## Pt diffusion along the (10-11)[1-210] symmetric tilt grain boundary in hcp Ru
DFT-r2SCAN results
remark: this method missed its lab check
migration energy of the substitutional platinum–ruthenium vacancy complex along [1-210]: 2.08 eV
migration energy of the substitutional platinum–ruthenium vacancy complex along [10-1-2]: 2.68 eV